First-principles data

At the DFT-PBEsol level, the band of the rock of CH3 bonded to C (mixed with the rock of CH3 bonded to N; the higher in wavenumber of 2 such; one mode per cell) at the reacting site before the step O-H* + (O)2Hf(NEtMe)2* → (O)3Hf(NEtMe)* + HNEtMe (earlier: Hf(NEtMe)4 binds at O-H and loses NEtMe as HNEtMe, then the grafted group loses NEtMe as HNEtMe to another O-H) on a-SiO2 surface at a coverage of 4.1 OH/nm² (1.5 nm² cell) (remark: such values missed their lab check in r2SCAN+rVV10; one small patch, and a learned potential made the glass) shows a harmonic frequency ω of 1034 cm⁻¹.